Calculated properties

As measured, Ni(NO3)2 (phase not stated) has a formation enthalpy of -102.2 kcal/mol (298 K). Within r²SCAN+U+rVV10, nickelous nitrate (Ni(NO<sub>3</sub>)<sub>2</sub>) (C2/c) is found to have a formation energy of -0.53 eV/atom.